Calculated properties

Crystal; Case; Theory; Remark; Result
amorphous In-Zn oxide (In:Zn = 2:1); "O atom (neighbours Zn at 1.99 Å (which has 4 O), In at 2.09 Å (4 O), In at 2.18 Å (5 O), In at 2.30 Å (5 O); 2.65 Å from the defect) at an O vacancy holding one H (charge +1; as H on metal; the missing O was bonded to 4 In; nearest metals In at 1.9 Å, In at 2.4 Å, In at 2.4 Å, In at 2.8 Å and Zn at 3.5 Å)"; LAK ΔSCF on r2SCAN geometries; "not checked against measurements; a learned potential made the glass; without the cell's charged background, about 0.2 eV higher per unit of positive charge"; core-level O 1s binding-energy shift (relative to its element's mean in the defect-free film) 0.19 eV
model 2 of an amorphous SiO2 film on amorphous InGaZnO4; "O atom (bonded to 2 Zn at 1.88 Å and 1 In at 2.09 Å; 2.9 Å from the defect's centre; 1.2 Å into the amorphous InGaZnO4 from the interface) at an O vacancy with added H (charge +1; 0.1 Å into the amorphous SiO2 from the interface) in a stack"; r2SCAN ΔSCF on HSE06 geometries; "atoms' shifts narrowly missed their lab check; one small model of the interface; includes a wider rearrangement of the stack"; core-level O 1s binding-energy shift (relative to the mean line inside the amorphous InGaZnO4 without the defect) -0.23 eV